{"compound": "alpha-quartz silicon(IV) oxide", "space_group": "P3221", "system": "S_O-Al_Si pair, charge +3, C1 symmetry, atom: the defect's S, with 2 O as neighbours", "method": "r²SCAN", "remark": "the structure may be metastable in r2SCAN", "single-atom (Einstein) wavenumber (stiffest axis, with all other atoms held) [cm-1]": 570, "single-atom (Einstein) wavenumber (middle axis, with all other atoms held) [cm-1]": 372, "single-atom (Einstein) wavenumber (softest axis, with all other atoms held) [cm-1]": 282}
{"compound": "AsH3 adsorption complex on hydroxylated m-HfO2(-111) (2.3 terminal OH/nm², 2.3 bridging OH/nm², 2.3 H2O/nm²)", "system": "coverage 0.76 per nm², intact", "method": "r2SCAN+rVV10", "shortest bond from adsorbate As to surface Hf [Å]": 3.01, "largest change in As-H bond length on adsorption [Å]": -0.011}